formula & space group & system & theory & E$_f$ [eV] \\
\hline
MgSr$_2$S$_3$ & P$\bar{3}$m1 & neutral copper interstitial defect ($\mathrm{Cu_{i}}$), 24-atom cell, from the pure elements & r2SCAN & 3.2 \\